Simulation summary

1. oxygen interstitial in low-density a-InGaZnO$_4$ with a density of 5.24 g cm⁻³, at a site where it rests at charge 0 as a peroxide ion, with O bonded to Ga at 1.93 Å, Zn at 2.25 Å, In at 2.48 Å, and O bonded to Zn at 2.11 Å, In at 2.15 Å, Zn at 2.38 Å: HISS (remark: a learned potential made the glass; not checked against measurements, and a related check on crystals missed; one site in one model) E$_c$ − ε(0/2-) 1.57 eV, ε(0/2-) − E$_v$ 1.98 eV